Calculated properties

the (11-20) ilmenite NaBiO3 surface (8.4 Å thin film) was studied in HSE, where its electron affinity (EA) equals 5.7 eV.
the (11-20) Pb4CdSTe4 surface (R3m) (8.8 Å thin film) was studied in SCAN, where its ionisation energy equals 5.0 eV.
Sr2TiReO6 (Fm-3m) was studied in GGA-PBEsol, where its length of lattice vector a equals 7.850 Å.
Within GGA-PBE, P replacing Si (PSi) in zinc-blende Si0.5Ge0.5 (substituted fraction x = 1/16) (remark: doubtful) is found to have a substitution energy E_sub of 0.6 eV.